crystal, space group, method, polycrystalline transverse sound velocity [km/s], elastic Debye temperature θD [K]
LaYGaAl, Amm2, HSE06, 2.687, 295.3
MgOsO4, P2/c, PBEsol, 3.100, 465.3
ordered In₀.₈₇₅Al₀.₁₂₅P, R3m, PBEsol, 2.720, 310.1
Rb₂TlKH₄, Cmmm, BEEF-vdW, 1.689, 188.1
TaVTi₄Ga₂, I4/mmm, PBEsol, 2.529, 339.8
CdHg₅S₂Se₄, P1, Stillinger-Weber (force field), 1.713, 190.4
ordered Na₂Se₀.₅S₀.₅, P4/mmm, PET-OMAD-S (machine-learned potential), 2.569, 292.4
ZrGeO₄, Cmmm, N12, 4.402, 658.1